DFT results

Compound & Symmetry & System & Theory & Calculated band gap [eV] & experiment \\
\hline
Al$_2$As$_2$In$_3$P$_3$ & Imm2, no. 44 & (001) plane strained biaxially by +2% & r2SCANh & 1.71 & - \\
Mg$_2$Se$_2$Te$_5$Zn$_5$ & R3m, no. 160 & - & HSE06 & 1.53 & - \\
L12 GeMn$_3$ & Pm$\bar{3}$m, no. 221 & (001) plane strained biaxially by -1% & PBEsol+SOC & 0.00 & unstrained GeMn3 (phase not stated): band gap 0 eV (a metal, no gap) \\
As$_5$Ga$_7$P$_2$ & R3m, no. 160 & - & LDA & 0.58 & - \\
Na$_2$Li$_2$SnO$_4$ (sodium lithium tin oxide) & C2/m, no. 12 & uniaxial strain ∥ [100]: +3%, transverse dimensions constant & HSE06 & 3.74 & - \\
CaAgN & P42/mmc & - & TASK & 0.97 & - \\
CuInSn & P42/mmc & - & HISS & 0.00 & - \\
CdHg$_2$Zn$_2$Te$_5$ (cadmium mercury zinc telluride) & Imm2, no. 44 & - & HSE06 & 0.91 & - \\
O$_3$S & P2$_1$/c, no. 14 & +2.25% equibiaxial strain in (001), other strain components zero & DD-RSH-CAM & 10.92 & - \\
AgHg$_2$GaSe$_4$ (silver mercury gallium selenide) & I$\bar{4}$2m, no. 121 & - & HSE06 & 0.58 & - \\
Rb$_2$AuCuSe$_2$ (rubidium gold copper selenide) & C2/m, no. 12 & [001] axis strained uniaxially by -2% & HSE06 & 2.26 & - \\
B19 PtTi & Pmma, no. 51 & +2% equibiaxial strain in (001), other strain components zero & HSE06 & 0.00 & - \\